Formula	Case	Method	Remark	Result
pristine Mo(110)	band of the symmetric Mo-C stretch of C bonded to three Mo, O and W (mixed with the symmetric Mo-O stretch of O bonded to C and three Mo; the lower in wavenumber of 2 such; one mode per cell) at the reacting site after the step W(CO)6 → W(CO)5* + CO*, in-plane cell area of 1.1 nm²	r2SCAN+rVV10	the product may have lower forms	average length of the stretching bonds 2.326 Å; Cartesian IFC between the bonded atoms in the bond direction 3.7 eV/Å²; portion of the band attributable to the stated motion 30 %
the reaction Co(CO)3(NO)* → Co(CO)3* + NO* on Co/Si-terminated CoSi(100) precovered with 5.1 CH3 per nm²	1.17 nm² cell	harmonic transition-state theory on rev-vdW-DF2	this method missed its lab check on clean surfaces' barriers; the barrier may be too high, as the path starts above the reactants' lowest state; the saddle has no imaginary mode on a rigid slab; the surface itself rearranges; the layer rearranges into a higher form than its reference, and a lower one may exist; any barrier to entering the layer is left out; may be too fast, as any rise to the separated fragments isn't counted; further bonds break past the saddle	log10 of the reactive sticking coefficient at 300 °C, neglecting site blocking by the layer 0.0
bare Ta(110) surface	surface Ta atom (bonded to 10 Ta, and to C of the adsorbate; level with the adsorbate-free surface's top heavy atom) beside the adsorbed product of the step AlMe2* → AlMe* + Me* (earlier: AlMe3 monomer dissociates at its bond to Me), areal coverage of 0.81 per square nanometer	PBEsol ΔSCF on r2SCAN+rVV10 geometries	its lab check passed, but had no case like this; the product may have lower forms	Ta 4f7/2 binding energy (referenced to the Fermi level, calibrated to one measured line) 21.91 eV; Ta 4f7/2 CLS relative to the substrate component 0.34 eV
bare AlN(10-10) surface	surface Al atom (bonded to 3 N, and to N of the adsorbate; 0.1 Å above the adsorbate-free surface's top heavy atom) beside intact adsorbed SiH3(NMe2), areal coverage of 1.08 per square nanometer	r2SCAN+rVV10	at best metastable, as a reacted form is lower	smallest bond length d(Al–N) 1.82 Å; longest Al–N bond 1.93 Å; substrate–adsorbate bond distance d(Al–N) 2.13 Å
O_i point defect near the interface of a-Al2O3 on a-SiO2	0.3 Å into the amorphous SiO2 from interface 2, bonded to 1 Al + 1 O + 1 Si at charge 0, bonded to 3 Al at charge -2, Fermi level at the VBM of amorphous Al2O3, against O2 molecules	HISS	one site in one model; not checked against measurements	formation energy (q = 0) 1.32 eV
isolated S adatom on Pd(100)	-	PBEsol	not checked against measurements	energy change on adsorbing an isolated atom on the surface (negative if bound) -6.320 eV
sandwich of non-crystalline SiO2 between TaN(001) slabs (oxygen content raised by 4.0 atoms per nm²)	added O atom (bonded to 5 Ta at 2.18 to 2.59 Å; in the electrode's outer plane) at O on N's site (in the electrode's outer plane) in a stack	LAK ΔSCF on r2SCAN geometries	atoms' shifts narrowly missed their lab check; one small model of the interface; the shift's zero is unsure by a few tenths of an eV	O 1s CLS vs. the mean BE 3–5.5 Å from the metal in defect-free a-SiO2 -1.44 eV
volume diffusion of B in fcc Cu	-	r2SCAN	this method missed its lab check	energy penalty for substitutional occupancy by B relative to its most stable state there 0.14 eV; relative energy of interstitial B, referenced to the most stable B state there 0.00 eV